Computed values

Q: What does r2SCAN+U give for Cs12Cu5V6O24 [#12]?
A: The volume is 23.2 Å³/atom.

Q: What does r2SCAN give for Ti8N7 [#225]?
A: The formation energy is -1.87 eV/atom.

Q: What does r2SCAN+U give for Na10Cu5Ti4SnO20 [C2/m]?
A: The bulk modulus is 111 GPa.

Q: What does r2SCAN give for La8Ge10Si8O13 [P-3m1]?
A: The volume is 18.6 Å³/atom.